Simulation summary

Formula & Symmetry & Functional & Calculated energy gap [eV] \\
\hline
molybdenum disilicide (MoSi$_{2}$) & P6$_{2}$22 & r2SCAN meta-GGA & 0.00 \\